With HISS, we obtain for a regular Si-O bond near the interface of SiO2 on Si(001) (0.7 Å into the amorphous SiO2 from interface 1, total charge 0, reaction: among the atoms of Si-O + H2O, a step that breaks O-H and forms Si-O and O-H) (remark: one path at one site in one model; a more direct path may be much lower; not checked against measurements) an energy of the transition state relative to the neutral site alone and H2O in the gas of 1.57 eV.
With HISS, we obtain for an O vacancy near the interface of SiO2 on the polar faces of 4H-SiC (3.1 Å into the amorphous SiO2 from interface 1, the Si face, (0001), of 4H-SiC against SiO2, total charge 0, reaction: Si-Si + H2O → Si-OH + H-Si) (remark: one path at one site in one model; a route with other bond changes is lower; not checked against measurements) an energy of the transition state relative to the neutral site alone and H2O in the gas of 3.36 eV.